First-principles data

gaseous CoCp(SMe2)⁺, quartet, cation of: (cyclopentadienyl)(dimethyl sulfide)cobalt by ωB97M-V//ωB97X-D3(BJ) (remark: the doublet is spin-contaminated, so the true gap may differ much) => electronic energy of the doublet relative to the quartet 0.50 eV